pristine ruthenium (0001) substrate, I atom (bonded to C, and to 3 Ru of the surface) of intact adsorbed EtI, 0.99 nm⁻² coverage by PBEsol ΔSCF on r2SCAN+rVV10 geometries (remark: its lab check passed, but had no case like this; at best metastable, as a reacted form is lower) → iodine 3d5/2 electron binding energy below the Fermi level after calibration against a single experimental peak 620.62 eV
elemental silicon-I, Ta_i, charge 0, spin 1/2, about C3v symmetry, nucleus: Ta with 10 Si at 2.45 to 2.81 Å, part of the defect and with the most spin by r2SCAN on HSE06 geometries (remark: sensitive to the k-mesh) → integrated spin magnetization in the atom's Voronoi volume 0.311 electrons
unsupported (001) nanosheet comprising 8 cationic layers of m-ZrO2 (P21/c), clean surface by HSE06 on r2SCAN+rVV10 geometries (remark: not checked against measurements; the k-mesh can miss a band edge) → mean ionization potential (IP) of the top and bottom surfaces 8.03 eV, electron affinity averaged over both surfaces 3.00 eV, computed VBM–CBM gap (counting any surface states) 5.0 eV
a-SiO2 slab with a surface OH concentration of 4.1 per nm², reaction O-H* + AlMe3 → O-AlMe2* + CH4 (first ligand exchange), calculated in a cell of 1.45 square nanometers by r2SCAN+rVV10 (remark: one patch of a glass that a learned potential made) → ΔE_ZPE for the forward barrier from the adsorbed state -0.10 eV, zero-point energy of the transition state relative to that of the isolated reactants -0.03 eV, ZPE(adsorbed pre-reaction complex) − ZPE(separated reactants) 0.08 eV, zero-point vibrational energy (ZPVE) correction to the energy of reaction, from separated reactants to separated products 0.04 eV